Computed values

According to DFT-LDA, Li2YLuSeS3 in Pm has a directional harmonic mean hole mass ⟨1/mh*⟩⁻¹ of 0.795 m_e. At the EV93 level, monoclinic BaAsBS4 in C2/m (remark: doubtful) shows a directional harmonic mean hole mass ⟨1/mh*⟩⁻¹ of 1.729 m_e. According to r2SCAN+D3(BJ)-ATM, NbV3O10 in Pm has a directional harmonic mean hole mass ⟨1/mh*⟩⁻¹ of 2.699 m_e. At the TASK level, hexagonal KLuO2 in P63/mmc shows a directional harmonic mean hole mass ⟨1/mh*⟩⁻¹ of 1.420 m_e. According to DFT-LDA, monoclinic SnHfSi2O8 in C2/m has a directional harmonic mean hole mass ⟨1/mh*⟩⁻¹ of 1.478 m_e. At the r2SCAN+rVV10 level, PdTeO3 in P21/m shows a directional harmonic mean hole mass ⟨1/mh*⟩⁻¹ of 1.546 m_e. According to r2SCAN meta-GGA, cubic Cs2MgPbCl6 in Fm-3m has a directional harmonic mean hole mass ⟨1/mh*⟩⁻¹ of 1.531 m_e. According to r2SCAN+D3(BJ), rhombohedral ZrSHCl in R3m has a directional harmonic mean hole mass ⟨1/mh*⟩⁻¹ of 0.876 m_e. According to r2SCAN meta-GGA, tetragonal KNaMg2Bi2 in P4mm has a directional harmonic mean hole mass ⟨1/mh*⟩⁻¹ of 0.191 m_e. According to DFT-LDA, hexagonal LiBa2CuSb2 in P-6m2 (remark: doubtful: the gap is so narrow that the bands may be inverted) has a directional harmonic mean hole mass ⟨1/mh*⟩⁻¹ of 0.095 m_e. According to vdW-DF3-opt1, rhombohedral Au3TaSeTe3 in R3m has a directional harmonic mean hole mass ⟨1/mh*⟩⁻¹ of 0.284 m_e. According to WC, orthorhombic Hf2N2Te in Immm has a directional harmonic mean hole mass ⟨1/mh*⟩⁻¹ of 0.677 m_e.